Simulation summary

r²SCAN run on Ga3AgMg (space group No. 11) finished: ρλ along the worst axis = 16.3 ×10⁻¹⁶ Ω m²
r²SCAN run on Al2IrFe (space group No. 123) finished: ρλ along the worst axis = 35.4 ×10⁻¹⁶ Ω m²
r²SCAN run on Pd4ZrHf2Sb4 (space group No. 6) finished: ρλ along the worst axis = 275 ×10⁻¹⁶ Ω m²
r²SCAN run on Rh3TiSc2 (space group No. 123) finished: ρλ along the worst axis = 14.7 ×10⁻¹⁶ Ω m²
r²SCAN run on YNiSn2 (space group Immm) finished: ρλ along the worst axis = 31.7 ×10⁻¹⁶ Ω m²
r²SCAN run on Ti3FeS6 (space group No. 148) finished: ρλ along the worst axis = 76.8 ×10⁻¹⁶ Ω m², current spin polarization = -20 %
r²SCAN run on Zn2Au2Ag (space group No. 12) finished: ρλ along the worst axis = 12.5 ×10⁻¹⁶ Ω m²
r²SCAN run on PdCu2AsSe4 (space group No. 82) finished: ρλ along the worst axis = 22.7 ×10⁻¹⁶ Ω m²